Computed values

PBE gives orthorhombic TaNbRu₅Ir (Pmm2) a density of states within about 0.2 eV of the Fermi level of 1.082 states/eV per atom.
LDA gives tetragonal AgAl₃ (P4/mmm) (under biaxial strain of -3% in the (001) plane) (remark: doubtful) a density of states within about 0.2 eV of the Fermi level of 0.348 states/eV per atom and a mean Fermi velocity of 9.603 10⁵ m/s.